Simulation summary

When substitutional silicon on the gallium site paired with substitutional silicon on the gallium site in zinc-blende gallium phosphide [F$\bar{4}$3m] (charge 0, atom: P with 2 Si at 2.25 to 2.28 Å and 2 Ga at 2.39 Å, 2.3 Å from the defect) is calculated with r2SCAN, the ground-state Bader charge of P is -1.22 e and the defect-induced change in the Bader charge on phosphorus is -0.42 e. We ran r²SCAN on r²SCAN+rVV10 geometries on a surface P atom (bonded to 3 In, and to F of the adsorbate; 0.5 Å below the adsorbate-free surface's top heavy atom) beside reacted SF6 (split into F3S (with no bond to the surface), 2 × F (on In) and F (on P)) on clean (110) surface of InP (adsorbed at an areal density of 0.68/nm²) (remark: other products may be lower) and found that its Bader charge on P in the ground state is 0.14 e and its Bader charge of P with the core hole (hole charge included) is 0.09 e. We ran r2SCAN on a phosphorus interstitial defect in ruthenium dioxide (RuO$_{2}$) [P4$_{2}$/mnm] (energetically preferred site: P bonded to 3 O, host Ru pushed off lattice sites) (remark: run without spin, though r2SCAN would give the crystal moments) and found that its QTAIM atomic charge q(P) is 2.88 e and its Bader atomic volume of phosphorus is 5.0 Å³.